First-principles data

* CH2CH2I adsorbed on Rh(111) with a precoverage of 9.9 CO nm⁻², 1.01 nm² cell: RPBE//rev-vdW-DF2 (remark: the same calculation in rev-vdW-DF2 missed its lab check on clean surfaces) reaction energy to form it from the gases CH4, HI and H2 3.92 eV
* germanium vacancy (V_Ge) in the vicinity of the Ge(001)-GeO2 interface, 2.1 Å into the Ge from interface 1, at a site bonded to 4 Ge, Fermi level at the VBM of Ge, against Ge: HISS (remark: one site in one model; not converged with the cell's size; not checked against measurements) formation energy, charge state -3 5.07 eV